Calculated properties

HfVCN (R3m) by DFT-PBE => formation energy from the elements -0.99 eV atom⁻¹
Na2Ag3Cl5 (C2/m), -2% biaxial strain in the (100) plane by DFT-PBEsol => unit-cell parameter a 13.16 Å, length of lattice vector b 3.847 Å, c-axis lattice parameter 9.220 Å, ρ_calc 4.426 g/cc, mean distance to the closest neighbouring atom 2.719 Å, minimum distance from Na to its nearest neighbors 2.744 Å